First-principles data

* substitutional Cl on the O site in amorphous In-Ga-O (In:Ga = 1:2), O site originally coordinated by four Ga atoms at 1.88, 1.94, 2.03 and 2.07 Å: HSE06 (relaxed in HSE06) (remark: a learned potential made the glass; not checked against measurements; one site in one model; includes a lasting rearrangement of the glass) transition level below conduction band (+1/-1) -0.51 eV